| crystal | system | method | remark | result |
|---|---|---|---|---|
| gas-phase dissociation ZrCl3(NEtMe) → ZrCl2(NEtMe) + Cl | - | PBE0-D3(BJ)//ωB97X-D3(BJ) | not checked against measurements | bond cleavage energy at 0 K 4.99 eV |
| chlorinated monoclinic HfO2(-111), with 9.2 Cl per nm² | top Hf atom (originally bonded to 4 O and 3 Cl) carrying 2 acac (the surface has 2 Cl fewer), 1.31 nm² cell | r2SCAN+rVV10 | includes the strain of a crowded layer | Bader charge of the Hf atom 2.71 e; overall QTAIM (Bader) charge of the ligands -1.21 e; distance the Hf atom is displaced outwards 2.74 Å; minimum Hf-surface bond length 2.09 Å; residual coordination number of the Hf atom to the surface 3 |